DFT results

Hf2TiNi2 (Immm); PBEsol; lowest optical phonon at the zone centre (negative if imaginary): 59.89 cm⁻¹
ordered Cd0.6Zn0.4Se0.2Te0.8 (I-4m2); MACE-MPA-0 (machine-learned potential); lowest optical phonon at the zone centre (negative if imaginary): 28.47 cm⁻¹